Computed values

According to MS-B86bl, LaAg4Al2 (I4/mmm) has a density of states within about 0.2 eV of the Fermi level of 0.389 states/eV per atom.
Experiment gives bulk GeO2 (rutile, P42/mnm) an optical gap of 5.35 eV (direct-allowed transition). At the r2SCAN+rVV10 level, the (100) surface plane of alpha-cristobalite GeO2 (P41212) (5.0-Å-thick slab) shows a calculated smallest direct gap of 4.368 eV.
According to SOGGA, the (010) surface plane of Ti2Ta2Zn (Fmmm) (8.7-Å-thick slab) has a density of states within about 0.2 eV of the Fermi level of 1.373 states/eV per atom.
According to r2SCAN, Ga3BNAs3 (Cm) has a shortest distance between two atoms of 1.531 Å.